Calculations on a substitutional rhenium impurity at the palladium site (Re_Pd) in B2 CuPd in Pm-3m, cubic (1 out of 16) with AM05 (remark: doubtful) yield an electronic DOS in a window of about ±0.4 eV centered on the Fermi energy of 0.741 states/eV per atom.

Calculations on RuO₂ in P4₂/mnm, tetragonal with r2SCAN+rVV10+SOC yield an electronic DOS in a window of about ±0.4 eV centered on the Fermi energy of 0.593 states/eV per atom.